Task: estimate the r2SCAN with hybrid band edges result for a-Hf₀.₈Ca₀.₂O₁.₈ on top of GaN (remark: a learned potential made the glass).
Answer: hole barrier 1.229 eV

Q: What does r2SCAN+rVV10 give for tetragonal VNi₃(101) grown on B1 MgO(100)?
A: The shortest distance across is 1.99 Å and the interface dipole is 1.81 eV.

Q: What does r2SCAN+rVV10 give for tetragonal TaP(101) grown on cubic perovskite RbCaF₃(100) (remark: this method failed a lab check: work of separation)?
A: The work of separation is 0.81 J/m².

Q: What does r2SCAN+rVV10 give for the Zr(0001)/single-layer PtSe₂ junction?
A: The unrelaxed work of separation is 2.476 J/m², the spacing is 2.226 Å, the work function of the contact is 4.337 eV and the change of vacuum level on adding the sheet is 0.648 eV.

Task: estimate the r2SCAN+rVV10 with HSE06 band edges result for cubic PbS(111) covered by rhombohedral YOF(0001).
Answer: valence offset (film less substrate) -3.80 eV

Q: What does DFT-r2SCAN give for O-terminated diamond(111) covered by PdH?
A: The interface energy is -3.77 J/m².

Q: What does r2SCAN+rVV10 with HSE06 band edges give for a Pd(111)/ZrO₂(210) (polar orthorhombic hafnia type) stack?
A: The electron barrier is 2.77 eV.

Q: What does DFT-r2SCAN give for crystalline Mo3Ti on amorphous HfO2 (remark: a learned potential made the glass)?
A: The work function of the parted electrode is 4.503 eV and the unrelaxed work of separation is 2.827 J/m².

Task: estimate the DFT-r2SCAN result for a-ZrO₂ with a crystalline Hf₃MoN₄ metal gate, with 4.5 interfacial O atoms per nm² (remark: a learned potential made the glass; this method failed its lab check).
Answer: effective work function 4.185 eV

Task: estimate the r2SCAN+rVV10 result for tetragonal ZrH₂(101) grown on tetragonal SrS₂(112).
Answer: shortest distance across 2.50 Å and interface dipole 0.77 eV

Task: estimate the r2SCAN+rVV10 result for AgMg(110) on Mo2N(001) (anti-anatase structure).
Answer: spacing 2.32 Å

Task: estimate the r2SCAN+rVV10 result for hexagonal V₂AlC(0001) grown on tetragonal CuAl₂(110).
Answer: work of separation 4.71 J/m², shortest distance across 2.62 Å and contact potential 0.52 eV